Computed values

Task: estimate the r2SCAN result for Zr6PdZn in Pm-3 (remark: the magnetic order is undecided).
Answer: site magnetic moment (max.) 0.06 μ_B, Js 0.05 T, modulus of the electron spin polarization P(EF) 2 % and energy gain of the FM state over the most stable alternative spin configuration 0.0 meV per magnetic atom

Task: estimate the r2SCAN+U+rVV10 result for Co(OH)2 in C2/m.
Answer: net magnetic moment μ 0.00 μB per atom

Q: What does r2SCAN give for Ti3Nb3Sn2(0001) in R32?
A: The surface energy γ is 1.86 J m⁻².

Q: What does r2SCAN give for Sc2SeS in R3m?
A: The mean atomic volume is 19.0 Å^3/atom.

Q: What does r2SCAN give for Ti6SiN4 in Cmcm?
A: The shear modulus is 133 GPa and the Young's modulus is 332 GPa.

Q: What does r2SCAN give for Al2Te2Se in Imm2?
A: The mass density is 4.21 g/cc, the ΔE vs. competing phases is 28 meV per atom and the E_coh is 3.54 eV per atom.

Q: What does r2SCAN give for Hf6Co7Al16 in Fm-3m?
A: The computed band gap is 0.00 eV.

Q: What does derived from the RPA on the volume (on r2SCAN's orbitals) give for Ca2(Se2O5)(SeO3) in P-1?
A: The ρ_RPA is 3.803 g/cc.

Task: estimate the HSE06+D3 result for Bi8Se3 in R-3m.
Answer: enthalpy of formation -0.18 eV per atom

Task: estimate the r2SCAN+rVV10 result for Rb2In2As2O in C2/m.
Answer: enthalpy of formation -0.93 eV per atom

Q: What does r2SCAN+U+rVV10 give for Sr4Cu2O7 in P21/c?
A: The enthalpy of formation is -2.24 eV per atom.

Q: What does HSE06 give for RbAlF4 in P4/mbm?
A: The computed band gap is 9.52 eV.

Q: What does r2SCAN+DMFT at 600 K with U = 8.5 eV, J = 0.93 eV and a fixed double counting, paramagnetic give for Pd3B in Pnma (u: 8.5, j: 0.93, double counting: fixed, bands: r2scan, kelvin: 600)?
A: The computed paramagnetic-phase band gap from dynamical mean-field theory is 0.0 eV and the effective mass enhancement from dynamical mean-field theory is 1.05.
Measurements on Pd3B (Pnma) find a band gap of 0 eV (metallic, no gap).

Q: What does r2SCAN give for Nb3Mn3C(101) in I41md?
A: The surface energy γ is 2.30 J m⁻².

Task: estimate the diffusion Monte Carlo on cohesion (with LDA's fixed nodes, against r2SCAN+rVV10) result for TeSe in P1.
Answer: ΔE_coh (DMC − DFT) -0.17 eV per atom

Q: What does r2SCAN+rVV10 give for RbNaZrS3 in C2/c?
A: The mass density is 3.05 g/cc, the ΔE vs. competing phases is 34 meV per atom and the E_coh is 4.56 eV per atom.

Task: estimate the r2SCAN result for NiBe4Zn in F-43m.
Answer: net magnetic moment μ 0.00 μB per atom

Q: What does r2SCAN+DMFT at 600 K with a fixed double counting, paramagnetic give for CoNi3Si4 in Pm?
A: The computed paramagnetic-phase band gap from dynamical mean-field theory is 0.0 eV, the effective mass enhancement from dynamical mean-field theory is 1.15, the Sommerfeld parameter γ per f.u. in dynamical mean-field theory (DMFT) is 5.0 mJ/(mol K²), the equal-time local moment from DMFT is 1.279 μ_B and the DMFT persistent local moment is 0.06 μ_B.

Q: What does GW (G0W0@HSE06) give for Ga2Al4O9 in P-3c1?
A: The computed band gap is 8.24 eV.

Task: estimate the r2SCAN result for Cs2P3(110) in Fmmm.
Answer: surface energy γ 0.16 J m⁻²

Task: estimate the HSE06 result for CaHBr in P4/nmm.
Answer: computed band gap 5.19 eV

Task: estimate the HSE06 result for ordered GeTe0.5S0.5 in P21/m.
Answer: computed band gap 0.89 eV

Q: What does r2SCAN give for YTi2N in Cmmm?
A: The shear modulus is 62 GPa and the Young's modulus is 156 GPa.

Q: What does r2SCAN give for Sc2CoZn(001) in P4/mmm?
A: The surface energy γ is 1.46 J m⁻².